Simulation summary

With r2SCAN+rVV10, we obtain for the reaction O-[C3H9Si]* + MoOCl4 → O-MoCl4(O[C3H9Si])* at a full inhibitor layer of (dimethylamino)trimethylsilane (bound by SiMe3(NMe2) + H* → SiC3H9* + C2H7N; 2.8 per nm²) on a-SiO$_{2}$ (4.1 OH/nm²) (1.45 nm² cell) (remark: not checked against measurements; one patch of a glass that a learned potential made; the slab has a lower form) an E$_{TS}$ − E(separated reactants) of 1.44 eV, an activation barrier from the adsorbed state of 1.94 eV and a reaction energy from the separated reactants to the adsorbed products of -0.03 eV. With rev-vdW-DF2//r2SCAN+rVV10, we obtain for the reaction MoCp2H2 → C10H11Mo* + H* (by C-H scission; MoCp2H2 = bis(cyclopentadienyl)dihydridomolybdenum) on pristine Ru(0001) (1.01 nm² cell) (remark: r2SCAN+rVV10 missed its lab check on barriers; crowded by its periodic images) an E$_{TS}$ − E(separated reactants) of -2.95 eV. Calculations on the reaction N-H* + Ru(EtCp)2 → N-Ru(EtCp)* + EtCpH (Ru(EtCp)2 = bis(ethylcyclopentadienyl)ruthenium) at a full inhibitor layer of benzotriazole (bound by benzotriazole + NH2* → C6H4N3* + NH3; 3.4 per nm²) on amorphous Si$_{3}$N$_{4}$, surface groups: 4.3 NH$_{2}$/nm² + 4.3 NH/nm² (1.16 nm² cell) with rev-vdW-DF2//r2SCAN+rVV10 (remark: not checked against measurements; a structure isn't fully relaxed; from a constrained structure, not a true saddle; its edge-sharing tetrahedra may be unusually reactive; one patch of a glass that a learned potential made; the slab has a lower form) yield an E$_{TS}$ − E(separated reactants) of 5.89 eV, an activation barrier from the adsorbed state of 6.52 eV and a change in transition-state energy on inhibition, inhibited minus uninhibited, most favourable site on each surface of 4.27 eV.